First-principles data

According to r2SCAN+rVV10, Tl3CeSe3 [#11] has an electron occupation of the 6s subshell per thallium atom of 1.8, a centroid of the occupied Tl 6s PDOS (E_VBM = 0) of -5.61 eV, an electron occupation of the 6p subshell per thallium atom of 1.0, an electron occupation of the 5d subshell per cerium atom of 1.8, an electron occupation of the 4f subshell per cerium atom of 1.2 and a centroid of the occupied Ce 4f PDOS (E_VBM = 0) of -0.25 eV.

At the r2SCAN+rVV10 level, C8H7BrClNO [#14] shows an electron occupation of the 2p subshell per carbon atom of 2.7, a centroid of the occupied C 2p PDOS (E_VBM = 0) of -4.92 eV, an electron occupation of the 1s subshell per hydrogen atom of 0.6, a centroid of the occupied H 1s PDOS (E_VBM = 0) of -5.99 eV, an electron occupation of the 2p subshell per oxygen atom of 4.7 and a centroid of the occupied O 2p PDOS (E_VBM = 0) of -3.36 eV.

At the DFT (r2SCAN) level, CoNiSb4 [P2/m] shows an electron occupation of the 3d subshell per cobalt atom of 8.1, a barycentre of the filled part of the Co 3d band referenced to the Fermi energy of -1.70 eV, an electron occupation of the 3d subshell per nickel atom of 8.9, a barycentre of the filled part of the Ni 3d band referenced to the Fermi energy of -2.46 eV, an electron occupation of the 5s subshell per antimony atom of 1.7 and a barycentre of the filled part of the Sb 5s band referenced to the Fermi energy of -9.39 eV.

At the DFT (r2SCAN) level, Ti2IrZn2 [#65] shows an electron occupation of the 3d subshell per titanium atom of 3.0, a barycentre of the filled part of the Ti 3d band referenced to the Fermi energy of -1.75 eV, an electron occupation of the 5d subshell per iridium atom of 8.1, a barycentre of the filled part of the Ir 5d band referenced to the Fermi energy of -3.02 eV, an electron occupation of the 3d subshell per zinc atom of 9.9 and a barycentre of the filled part of the Zn 3d band referenced to the Fermi energy of -7.44 eV.

At the r2SCAN+rVV10 level, CsNd2CuSe4 [#63] shows an electron occupation of the 5p subshell per cesium atom of 6.0, a centroid of the occupied Cs 5p PDOS (E_VBM = 0) of -8.21 eV, an electron occupation of the 5d subshell per neodymium atom of 1.9, an electron occupation of the 3d subshell per copper atom of 9.8, a centroid of the occupied Cu 3d PDOS (E_VBM = 0) of -1.68 eV and an electron occupation of the 4p subshell per selenium atom of 4.8.

According to DFT (r2SCAN), CaPdAl3 [#107] has an electron occupation of the 4d subshell per palladium atom of 9.4, a barycentre of the filled part of the Pd 4d band referenced to the Fermi energy of -3.78 eV, an electron occupation of the 3p subshell per aluminum atom of 2.3 and a barycentre of the filled part of the Al 3p band referenced to the Fermi energy of -2.88 eV.

According to DFT (r2SCAN), Nb3V4Sn2 [#164] has an electron occupation of the 4d subshell per niobium atom of 4.4, a barycentre of the filled part of the Nb 4d band referenced to the Fermi energy of -2.17 eV, an electron occupation of the 3d subshell per vanadium atom of 3.9, a barycentre of the filled part of the V 3d band referenced to the Fermi energy of -1.79 eV, an electron occupation of the 5s subshell per tin atom of 1.3 and a barycentre of the filled part of the Sn 5s band referenced to the Fermi energy of -8.84 eV.

At the DFT (r2SCAN) level, Ni8Ir [#139] shows an electron occupation of the 3d subshell per nickel atom of 8.8, a barycentre of the filled part of the Ni 3d band referenced to the Fermi energy of -2.41 eV, an electron occupation of the 5d subshell per iridium atom of 8.1 and a barycentre of the filled part of the Ir 5d band referenced to the Fermi energy of -3.80 eV.

According to r2SCAN+U, FeSc2NpO8 [#65] has an electron occupation of the 3d subshell per iron atom of 5.6, a centroid of the occupied Fe 3d PDOS (E_VBM = 0) of -5.53 eV, an electron occupation of the 3d subshell per scandium atom of 1.1, a centroid of the occupied Sc 3d PDOS (E_VBM = 0) of -2.44 eV, an electron occupation of the 6d subshell per neptunium atom of 1.7 and a centroid of the occupied Np 6d PDOS (E_VBM = 0) of -3.90 eV.

At the DFT (r2SCAN) level, YCd3P3 [#194] shows an electron occupation of the 4d subshell per yttrium atom of 1.9, an electron occupation of the 4d subshell per cadmium atom of 10, a centroid of the occupied Cd 4d PDOS (E_VBM = 0) of -9.08 eV, an electron occupation of the 3p subshell per phosphorus atom of 4.5 and a centroid of the occupied P 3p PDOS (E_VBM = 0) of -2.81 eV.

At the DFT (r2SCAN) level, Ca2Rh5B2Bi [#127] shows an electron occupation of the 6p subshell per bismuth atom of 3.4 and a barycentre of the filled part of the Bi 6p band referenced to the Fermi energy of -4.00 eV.

According to r2SCAN+rVV10, BaSrMnTe3 [#62] has an electron occupation of the 5p subshell per tellurium atom of 5.2 and a centroid of the occupied Te 5p PDOS (E_VBM = 0) of -1.73 eV.